DFT results

| Formula | Space group | Case | measured | Theory | Result |
|---|---|---|---|---|---|
| F5LaSr | C2/c, monoclinic | - | - | DFT-PBEsol | E_form -4.0 eV atom⁻¹ |
| Mg3Lu4Ga | P4/mmm | - | - | DFT (r2SCAN) | volume per atom 24 Å³ per atom |
| LaMgPt | C2/m, monoclinic | at 2 GPa | - | DFT-PBEsol | volume per atom 23 Å³ per atom |
| AsCdNaO4 | I-4, tetragonal | - | - | DFT-PBEsol | D_calc 3.919 g/cm3; nearest-neighbor distance averaged over all atoms 1.867 Å; lattice constant a 4.971 Å; c-axis lattice parameter 9.409 Å; mean distance between the cadmium site and the 4 closest atoms 2.168 Å |
| Al4Co5Cu | P4/mmm, tetragonal | at 10 GPa | - | PBEsol+DMFT | largest screened d-shell local moment in the paramagnetic phase 0.312 μ_B; instantaneous d-shell moment (maximum over sites) 1.387 μ_B; quasiparticle mass renormalization 1.517 |
| minium (red lead) | - | (100) in-plane biaxial strain of -2% | unstrained Pb3O4 (P42/mbc): density 9.1 g/cm³ (298 K); unstrained Pb3O4 (minium, P42/mbc): a = 8.815, c = 6.565 Å | DFT (r2SCAN) | c-axis lattice parameter 6.513 Å; D_calc 8.735 g/cm3; nearest-neighbor distance averaged over all atoms 2.191 Å; minimum first-shell distance around Pb 2.162 Å; longest Pb–neighbour distance in the first coordination sphere 2.343 Å; lattice strain perpendicular to the (100) planes 3.063 % |
| Sn2HfSSe5 | P3m1 | - | - | rVV10 | CBM effective mass 0.41 m_0 |
| Ba2GaO6Ta | I4/mmm, tetragonal | constrained to the Sr2GaTaO6 lattice | - | HSE06@PBE | calculated band gap 5.9 eV |